DFT results

Cs3C14 [C2/m, #12], element: C by r2SCAN, with a core hole -> mean EB(C 1s) with the core hole included 284.63 eV, maximum C 1s BE difference between sites 0.07 eV